Calculated properties

amorphous-phase SiO2, θ(F) = 4.1 nm⁻², etch step (*O)SiF3 + Cl(g) → *O• + SiClF3(g) (Cl• breaking the last Si-O back bond, from the Si side; once the site has reacted with 2 HF), Si site, starting bonds (Å): F 1.56, F 1.57, F 1.57, O 1.60, cell 1.45 nm² by rev-vdW-DF2//r2SCAN+rVV10 (remark: not checked against measurements; one patch of a glass that a learned potential made; one site of one small amorphous model; the surface is metastable, as it has a lower form; without the halogen atom's spin-orbit coupling) → adsorption energy of the reactant in the initial state, negative when bound -0.28 eV, ΔE_rxn (separated reactants → separated products) 1.36 eV, energy change from the separated reactants to the products as adsorbed, desorption not included 0.93 eV